Calculated properties

PBE0+D4 predicts that Al5P3As2 (Imm2) has a computed minimum direct energy gap of 2.707 eV.